According to r2SCAN, cubic Laves phase SrPd2 (space group Fd-3m) (r2SCAN structure) has a Fermi velocity averaged over the Fermi surface of 5.29 ×10⁵ m/s.
According to rev-vdW-DF2, an ordered monolayer of the phosphonic acid C18H39O3P (R-PO(OH)2 → RPO3H* + ½ H2, R = octadecyl) on bare Ta(110) surface (coverage 4.35 molecules nm⁻², 1 per surface cell) (remark: this kind of calculation missed its lab check; such changes were mostly too negative) has a coating-induced work function change of -2.46 eV.
According to RPA@PBEsol//r²SCAN+rVV10, NH3 adsorbed on Mo(110), with half a layer of O in threefold hollows (2×1) (coverage 0.89 per nm², intact) (remark: not checked against measurements) has an E$_{ad}$ (negative values indicate attraction to the surface) of -1.07 eV.
According to r²SCAN+rVV10, the reaction NH3(g) → NH2* + H* (dissociative adsorption; NH2 goes to the Al rest atom and H to the Al adatom) at an adatom and the nearest rest atom (bare Al and bare Al) on clean AlN(0001) (2×2) Al-adatom surface (cell area 1.00 nm²) (remark: this method missed its lab check on barriers) has an activation energy E$_a$ measured from the adsorbed state of 0.92 eV, a transition state energy E$_{TS}$ referenced to the non-interacting reactants of -1.21 eV and an E$_a$,rev of 0.90 eV.